First-principles data

orthorhombic GaSI [Pca2<sub>1</sub>] was studied in derived from G₀W₀@r²SCAN, where its calculated smallest direct gap from G₀W₀, neglecting the electron–hole interaction equals 3.80 eV.